{"compound": "Mg₂La₃In₄", "space_group": "C2/m", "system": "(010) slab, d_slab = 7.4 Å", "method": "PBEsol", "density of states within about 0.2 eV of the Fermi level [states/eV per atom]": 0.982}
{"compound": "Ta₅VC₃", "space_group": "P3m1", "system": "neutral Vac_Ta (site 3 of 5), 36-site supercell, all Δμ = 0 relative to the elemental phases", "method": "MS1", "remark": "doubtful: it includes the strain energy of another functional's geometry", "formation energy [eV]": 4.9}
{"compound": "RbNbCl₆", "space_group": "R-3", "system": "(11-20) slab, d_slab = 4.7 Å", "method": "HSE06", "mean distance to the nearest neighbour [Å]": 2.491, "distance between the film's outermost nuclei [Å]": 3.371, "shortest distance between two atoms [Å]": 2.347}
{"compound": "Sr₂AgPdNi₂Au₆", "space_group": "C2", "method": "MACE-MPA-0 (machine-learned potential)", "shear modulus (Hill average) [GPa]": 33.96, "Young's modulus (Hill average) [GPa]": 89.84, "highest zone-centre vibration of the computed cell [cm⁻¹]": 188.4, "energy of mixing from Sr2AgPdAu8 and Sr2AgPdNi8 in the P-6m2 structure [meV/atom]": -7.293, "Poisson's ratio (Hill average)": 0.323, "longitudinal speed of sound in a polycrystal [km/s]": 3.349}
{"compound": "stannite Cu₂HgGeTe₄", "system": "(100) slab, d_slab = 9.2 Å", "method": "r2SCAN", "electron affinity [eV]": 4.8}
{"compound": "Zr₈N₂O₃", "space_group": "C2/m", "method": "HSE03", "density of states within about 0.4 eV of the Fermi level [states/eV per atom]": 0.329}
{"compound": "Mg₂Au₉", "space_group": "C2/m", "system": "(001) slab, d_slab = 6.2 Å", "method": "WC", "density of states within about 0.2 eV of the Fermi level [states/eV per atom]": 0.311}
{"compound": "WCo", "space_group": "R-3m", "system": "(11-20) surface, 8.0 Å film", "method": "EAM (force field)", "surface energy [J/m2]": 2.5}
{"compound": "Pd2Ag5", "space_group": "C2/c", "method": "HSE06", "calculated band gap [eV]": 0.0}
{"compound": "Zr4AuGe", "space_group": "P4/mcc", "method": "r2SCAN", "density of states within about 0.4 eV of the Fermi level [states/eV per atom]": 0.896}
{"compound": "GeSb₂Se₄", "space_group": "R3m", "system": "2D form, 1L", "method": "LAK", "remark": "doubtful: it includes the strain energy of another functional's geometry", "formation energy [eV/atom]": -0.1}
{"compound": "Sr₃FeCu₂O₉", "space_group": "P-3", "system": "neutral V_Sr (site 1 of 2), 45-site supercell, all Δμ = 0 relative to the elemental phases", "method": "HSE06", "remark": "doubtful: it includes the strain energy of another functional's geometry", "formation energy [eV]": 10.7}